| Crystal | Space group | System | Theory | Remark | Calculated band gap E_g [eV] | measured |
|---|---|---|---|---|---|---|
| MnFeO3 | P21/m | - | MGGAC | doubtful: the gap is so narrow that the bands may be crossed or inverted | 0.11 | - |
| CoHf6Te2 | P-62m | - | WC | - | 0.00 | - |
| InCrTe4 | P2/m | - | HSE06 | - | 0.00 | - |
| Na2Ba2UO2S4 | P-1 | +4.5% biaxial strain in the (001) plane | HSE06 | - | 2.67 | - |
| Pt2NiCo | Pmmm | Pmmm-ordered, unlike-pair fraction 17% | WC | - | 0.00 | - |
| Hf4BP3 | Pm-3m | - | HSE06 | - | 0.00 | - |
| Si9C7 | P3m1 | using the Ge9C7 cell parameters | HSE06 | - | 0.00 | - |
| beta-oxygen | R-3m | - | HSE06+D3(BJ) | - | 4.45 | - |
| wolframite InTaO4 | P2/c | +1% biaxial strain in the (001) plane | CAM-B3LYP | - | 8.42 | - |
| CH7P7O4 | Pc | (100) plane strained biaxially by +2% | r2SCAN+D3(BJ) | - | 1.29 | - |
| Rh2NiZr | Pmmm | - | WC | - | 0.00 | - |
| Cu2V | Immm | - | HSE06 | - | 0.00 | - |
| B20 CoSi | P213 | - | PBEsol+DMFT | - | 0.00 | - |
| MgHg3S2Se2 | Cmm2 | - | HSE06 | - | 0.99 | - |
| Co2InAg3Ru4 | Amm2 | - | PBEsol | - | 0.00 | - |
| MnLiC2O6 | R-3 | - | PBEsol+DMFT | - | 1.17 | - |
| InBiCa2S5 | Cmc21 | - | HSE12 | - | 2.68 | - |
| MgZrRuRh | P-43m | - | PBEsol | - | 0.00 | - |
| Pt3NiTe4 | Fmmm | (001) plane strained biaxially by +1% | HSE06 | - | 0.00 | - |
| ZnTa3 | Pm-3n | using the Ta3Au cell parameters | r2SCAN | - | 0.00 | - |
| C17H15NO4 | P1 | at 6 gigapascals | HSE06+D3 | - | 3.09 | - |
| stannite-type ZnCu2SiTe4 | - | (110)-plane biaxial strain: +3%, cell clamped out of plane | GW (G0W0@r2SCAN) | - | 0.67 | unstrained ZnCu2SiTe4 (tetragonal, I-42m): band gap = 1.47 eV |
| Sr2Au3AlSi4 | P-4m2 | - | rSCAN | - | 0.00 | - |
| AlIn5P5Sb | P3m1 | uniaxial strain ε = -1% along [1-100] | vdW-DF2 | - | 0.00 | - |